{"formula": "amorphous-phase InGaZnO4", "case": "Ga atom (neighbours O at 1.87, 1.89, 2.05 and 2.12 Å; H at 1.56 Å; nearest metal Zn at 2.89 Å; 1.56 Å from the defect) at an O vacancy holding one H (charge -1; as H on metal; the missing O was bonded to 1 In and 3 Ga; nearest metals Ga at 2.0 Å, Ga at 2.2 Å, Ga at 2.5 Å, In at 2.5 Å and In at 2.9 Å)", "xc": "DFT (r2SCAN)", "remark": "such values missed their lab check; a learned potential made the glass; metals trap two of the electrons, and in HSE06 such forms are almost never as stable as charge +1", "⁷¹Ga QCC (C_Q) [MHz]": -27.6, "asymmetry parameter η of the electric field gradient tensor": 0.60}